crystal & space group & system & theory & D(E) averaged from about 0.2 eV below to about 0.2 eV above EF [states/eV per atom] \\
\hline
Hf2CN & Pmma & with the lattice vectors of Nb2CN & DFT-PBEsol & 0.274 \\